Compound	Space group	Case	Functional	Remark	Result
gas-phase dissociative ionization e⁻ + n-C3F7I → CF3CFCF2I + F⁺ + 2 e⁻	-	parent molecule: heptafluoro-1-iodopropane	ωB97M-V//ωB97X-D3(BJ)	-	0 K thermochemical threshold energy 22.35 eV
two-atom system of uncharged Al and Ar in free space	-	in the lowest electronic state located	scalar-relativistic r2SCAN	-	highest occupied molecular orbital (HOMO) energy at r = 0.9 Å -2.64 eV; highest occupied molecular orbital (HOMO) energy at r = 1 Å -2.46 eV; highest occupied molecular orbital (HOMO) energy at r = 1.1 Å -2.36 eV; highest occupied molecular orbital (HOMO) energy at r = 1.2 Å -2.35 eV; highest occupied molecular orbital (HOMO) energy at r = 1.3 Å -2.40 eV; highest occupied molecular orbital (HOMO) energy at r = 1.4 Å -2.47 eV
the gas-phase dissociative ionization e⁻ + SnMe3Br → SnMe3 + Br⁺ + 2 e⁻	-	-	PBE0-D3(BJ)//ωB97X-D3(BJ)	not checked against measurements	0 K thermochemical threshold energy 15.45 eV
ScSi	Cmcm	0.2 at.% excess Si	PBEsol + transition-state theory with r2SCAN vibrations	the same calculation in r2SCAN missed its lab check on diffusion in compounds; a lower path may exist	E$_a$(D$_f$.u., ∥ b, 300 °C) for net transport of whole formula units, non-tracer 3.67 eV; lg(D$_{∥b}$/(cm²/s)) for net, non-tracer transport of complete formula units, T = 100 °C -50.6; lg(D$_{∥b}$/(cm²/s)) for net, non-tracer transport of complete formula units, T = 300 °C -33.4; lg(D$_{∥b}$/(cm²/s)) for net, non-tracer transport of complete formula units, T = 400 °C -28.6
non-crystalline In-Ga oxide of metal composition In:Ga = 1:5	-	H atom (neighbours Ga at 1.61 Å (which has 4 O), Ga at 2.03 Å (5 O); nearest O at 2.56 and 2.56 Å) at an O vacancy holding one H (charge -1; as H on metal; the missing O was bonded to 3 Ga; nearest metals Ga at 1.9 Å, Ga at 2.0 Å, Ga at 2.6 Å, Ga at 3.2 Å and Ga at 3.4 Å)	r2SCAN	such values missed their lab check, which had only other elements; a learned potential made the glass; metals trap two of the electrons, and in HSE06 such forms are almost never as stable as charge +1	C_Q(²H) 0.080 MHz; electric-field-gradient (EFG) asymmetry η 0.08
amorphous InGaZnO4 of low density (5.24 g/cm³)	-	O atom (bonded to 2 In, 1 Ga and 1 Zn; to 1 In, 1 Ga and 1 Zn without the defect; 2.88 Å from the defect) at interstitial H (charge -1; as H on metal; nearest metals In at 1.7 Å, Ga at 2.7 Å, Zn at 3.0 Å, Zn at 3.3 Å and Ga at 3.5 Å)	HSE06 on r2SCAN geometries	such values missed their lab check; a learned potential made the glass; usually not the lowest form at this charge	C_Q(¹⁷O) 3.42 MHz
polar orthorhombic (Pca21) Hf0.5Zr0.5O2 with Ga on 6.25% of the cation sites and compensating vacancies on 1.56% of the O sites	-	clamped to the polar phase's (111) plane at +3% biaxial strain, in its own lowest orientation, one quasi-random Hf15Zr15Ga2O63 cell	r2SCAN	not checked against measurements; the best-oriented polar phase is strongly distorted	short lattice constant of the pseudocubic cell 5.103 angstrom; intermediate pseudo-cubic cell parameter 5.147 angstrom; longest pseudocubic lattice parameter 5.267 angstrom
surface reaction CH$_2$CHNH$_2$_ads → CH$_2$CHNH_ads + H_ads on NiAl(110), Al/Ni termination	-	-	rev-vdW-DF2	this method missed its lab check	E$_a$ from the adsorbed reactant 0.86 eV; transition-state energy relative to the gas-phase reactant 0.00 eV